Computed values

Within MACE-MPA-0 (machine-learned potential), Na2YSbTe4 [#10] is found to have a ΔHf of -0.92 eV atom⁻¹. Within r2SCAN, CdSnZn2Te4 [#12] is found to have a ΔHf of -0.29 eV atom⁻¹.